Task: estimate the r2SCAN meta-GGA result for Mg2Ti (P-3m1, no. 164) (remark: The state that began with all its spins parallel has lost its moments, and lies 1.0 meV per spin above this order in r2SCAN, which is far less than parallel spins do in the model. So its spins don't follow the model, and none of these values can be relied on).
Answer: TN 38 K, mean-field ordering temperature 77 K, θCW -325 K and bandwidth of the spin-wave dispersion 130 meV

Q: What does r2SCAN meta-GGA give for the 193Ir nuclear gamma resonance (NGR) spectrum of Nb3RhIr2 (P4/mmm, no. 123)?
A: The quadrupole splitting (QS) at the Ir site is 0.84 mm/s, the principal component of the electric field gradient at the iridium site is 5.44 ×10²¹ V/m² and the (Vxx − Vyy)/Vzz at the Ir site is 0.00.

Q: What does r2SCAN + spin-orbit coupling give for Co2Cu (P-3m1, no. 164)?
A: The magnetocrystalline anisotropy constant is 0.89 MJ/m³, the magnetocrystalline anisotropy energy is 0.091 meV per magnetic atom, the μ₀H_a is 1.8 T, the magnetic hardness parameter κ is 0.83 and the theoretical maximum energy product is 318 kJ/m³.

Task: estimate the r2SCAN+rVV10 result for La2O2Se(0001) (P-3m1) on an InN(0001)A (P63mc) substrate.
Answer: interface dipole potential -1.13 eV

Q: What does r2SCAN meta-GGA give for NbCrIr6 (P-6m2, no. 187)?
A: The θCW is 166 K and the highest magnon speed is 40 km s⁻¹.

Task: estimate the r2SCAN with HSE06 band edges result for V on Ge's site in GeSiO4 (P3121) (in the growth that favours it most).
Answer: defect formation enthalpy with the Fermi energy at midgap 0.42 eV

Task: estimate the r2SCAN+rVV10 result for Sb37S63 glass (at.%).
Answer: average CN 2.420 and formation energy per atom -0.195 eV/atom

Task: estimate the r2SCAN+rVV10 result for HgGaAlSe4 (I-4, no. 82).
Answer: principal component of the electric field gradient at the mercury site 5.23 ×10²¹ V/m², (Vxx − Vyy)/Vzz at the Hg site 0.00, unsigned quadrupole coupling constant (QCC) of Hg 48.9 MHz and highest NQR transition frequency for Hg 24.5 MHz